{"formula": "pristine Mo(110) against hydroxylated m-ZrO2(-111) carrying 4.5 μ-OH per nm²", "case": "initial uptake of bis(tert-butylimido)bis(dimethylamido)molybdenum with no inhibitor, precursor at 10 Pa", "xc": "transition-state theory on optB88-vdW//r2SCAN+rVV10 (no better than guessing on published processes)", "remark": "r2SCAN+rVV10 missed its lab check on sticking probabilities; first steps on ideal surfaces, not a film's selectivity; this approach missed its lab check on selectivity; uptake on Mo(110) may be too high", "log10 of the uptake rate on Mo(110) over that on ZrO2 (150 °C)": 0.0, "log10 of the uptake rate on Mo(110) over that on ZrO2 (250 °C)": 0.0, "log10 of the uptake rate on Mo(110) over that on ZrO2 (350 °C)": 0.2}